Computed values

compound & symmetry & system & functional & remark & result \\
\hline
Ti2VGeSi5 & C2 & - & PBEsol & - & phonon-limited resistivity at 300 K 14.3 μΩ cm \\
TlHCl & I4/mmm & - & PBEsol & doubtful: two programs disagree under PBEsol & volume 27.8 Å³ per atom \\
cubic Ti$_{6}$PdPb & Pm-3, #200 & - & PBEsol & - & volume 16.6 Å³ per atom \\
monoclinic Na$_{6}$In$_{2}$As$_{3}$P & Cm, #8 & - & HSE06 & - & theoretical band gap 1.14 eV \\
triclinic MgZnCdSe$_{2}$Te & P1, #1 & - & PET-OMAD-S (machine-learned potential) & - & shear modulus (Hill average) 16.40 GPa; Young's modulus (Hill average) 44.13 GPa; highest zone-centre vibration of the computed cell 278.6 cm⁻¹; energy of mixing from MgZn2Se2Te and MgCd2Se2Te in the Cm structure 1.429 meV/atom; Poisson's ratio (Hill average) 0.345; longitudinal speed of sound in a polycrystal 3.752 km/s \\
monoclinic ZnCdHgAsI$_{3}$ & Pm, #6 & - & PBEsol+D3(BJ) & - & theoretical band gap 0.87 eV \\
IBr & P21/c & - & rVV10 & without LO-TO splitting & highest zone-center phonon 200 cm⁻¹ \\
orthorhombic MoRh$_{2}$ & Cmcm, #63 & - & MACE-MPA-0 (machine-learned potential) & - & bulk modulus 286 GPa \\
monoclinic Ag$_{5}$Sn & C2, #5 & -1% biaxial strain in the (100) plane & r2SCAN+SOC & - & density of states within about 0.2 eV of the Fermi level 0.274 states/eV per atom \\
orthorhombic CsLi$_{2}$P & Pmmn, #59 & - & PBEsol & - & bulk modulus 22 GPa \\
K4CuP2S8 & P-1 & - & r2SCAN & - & theoretical band gap 0.64 eV \\
rhombohedral ordered SnSe$_{0.5}$S$_{1.5}$ & R-3m, #166 & +2.4% biaxial strain in the (0001) plane, other dimensions held & r2SCAN & - & energy relative to the unstrained cell 8.792 meV/atom; mean in-plane stress, positive in tension 2.268 GPa \\